DFT results

According to the study of a defect (r²SCAN, against HSE06's band edges), interstitial S in Sr3CaO4 (space group Pm-3m) has a ΔEf of the defect at midgap under optimal growth conditions for its formation of 4.07 eV and an energy to form the interstitial from its elemental reservoir at a mid-gap Fermi level of 2.69 eV.

According to the study of a defect (r²SCAN, against HSE06's band edges, with one trapped carrier's self-interaction removed), an Y dopant on a Sn site (Y_Sn) in cassiterite (SnO2) has a ΔEf of the defect at midgap under optimal growth conditions for its formation of 2.23 eV.

At the the study of a defect (r²SCAN, against HSE06's band edges) level, a Ni dopant on a B site (Ni_B) in B4C (space group Cm) shows a ΔEf of the defect at midgap under optimal growth conditions for its formation of 2.22 eV.

According to the study of a defect (r²SCAN+rVV10, against HSE06's band edges), a Mg dopant on a Ga site (Mg_Ga) in AgGaTeS (space group Cc) has a ΔEf of the defect at midgap under optimal growth conditions for its formation of 0.82 eV.

According to the study of a defect (r²SCAN, against HSE06's band edges), interstitial N (N_i) in Ag3Sn2Ge3P6 (space group I-43m) has a ΔEf of the defect at midgap under optimal growth conditions for its formation of 2.64 eV and an energy to form the interstitial from its elemental reservoir at a mid-gap Fermi level of 1.61 eV.

At the the study of a defect (r²SCAN, against HSE06's band edges, with one trapped carrier's self-interaction removed) level, a Li dopant on a Zn site (Li_Zn) in ZnInGaO4 (space group R3m) shows a ΔEf of the defect at midgap under optimal growth conditions for its formation of 1.44 eV.

At the the study of a defect (r²SCAN, against HSE06's band edges, with one trapped carrier's self-interaction removed) level, Ca on In's site in In3GaP4 (space group P-43m) shows a ΔEf of the defect at midgap under optimal growth conditions for its formation of 1.70 eV.

At the the study of a defect (r²SCAN+rVV10, against HSE06's band edges) level, interstitial Cu (Cu_i) in MgHg2CdTe4 (space group I-42m) shows a ΔEf of the defect at midgap under optimal growth conditions for its formation of 0.67 eV and an energy to form the interstitial from its elemental reservoir at a mid-gap Fermi level of 0.67 eV.